{"compound": "Cr2Ni9Ti", "space_group": "P4/mmm, #123", "system": "(113) face", "method": "PBEsol", "specific surface energy [J/m2]": 2.43}
{"compound": "Ga4Ti5", "space_group": "P63/mcm, #193", "system": "(10-11) face", "method": "r2SCAN", "specific surface energy [J/m2]": 1.78}
{"compound": "SrV2O6", "space_group": "Pnma", "system": "(011) surface", "method": "r2SCAN+U", "specific surface energy [J/m2]": 0.64}
{"compound": "LiCu2PS4", "space_group": "I-42m", "system": "(101) surface", "method": "r2SCAN", "remark": "may be polar", "specific surface energy [J/m2]": 0.59}
{"compound": "B1 PY", "system": "(100) face", "method": "r2SCAN+rVV10", "specific surface energy [J/m2]": 0.97}
{"compound": "L21 AlFe2Ti", "system": "(111) face", "method": "r2SCAN", "specific surface energy [J/m2]": 2.34}
{"compound": "As16S17", "space_group": "P1, #1", "system": "(01-1) face", "method": "r2SCAN+rVV10", "specific surface energy [J/m2]": 0.18}
{"compound": "Mn3Pt5", "space_group": "Cmmm, #65", "system": "(001) face", "method": "r2SCAN", "specific surface energy [J/m2]": 2.07}